DFT-r2SCAN gives VCu3TeS3 [R3m] a bulk modulus B0 of 45 GPa.
DFT-r2SCAN gives AgCuNa4As2 [C2/m] a bulk modulus B0 of 33 GPa.